Calculated properties

## EuO2H2Br in No. 11
r2SCAN+rVV10 results
calculated electronic band gap: 0.00 eV

## LiRhSe2 in P-3m1
PBEsol results
net magnetization: 0.00 μ_B/atom

## Lu2BaTe4 in No. 12
HSE06 results
calculated minimum direct energy gap: 1.68 eV

## ordered PdSe1.5S0.5 in No. 2
r2SCAN+rVV10 results
net magnetization: 0.00 μ_B/atom